Simulation summary

Q: What does r2SCAN0 give for Rh2Si (space group Pnma)?
A: The spin moment of rhodium is 0.42 μ_B.